Computed values

CaPtSi(100) slab (Pnma), terminated by Ca over Si | r2SCAN | work function: 2.3 eV